gaseous AlMe2(iPr-amd), name: (N,N'-diisopropylacetamidinato)dimethylaluminium
functional: G0W0@ωB97X-D3(BJ)//ωB97X-D3(BJ)
remark: not checked against measurements
binding energy of occupied level 14 (counted from the highest, with levels of like energy grouped): 14.9 eV
binding energy of occupied level 15 (counted from the highest, with levels of like energy grouped): 15.4 eV
binding energy of occupied level 16 (counted from the highest, with levels of like energy grouped): 15.6 eV
binding energy of occupied level 17 (counted from the highest, with levels of like energy grouped): 16.6 eV
binding energy of occupied level 18 (counted from the highest, with levels of like energy grouped): 17.0 eV
binding energy of occupied level 19 (counted from the highest, with levels of like energy grouped): 17.7 eV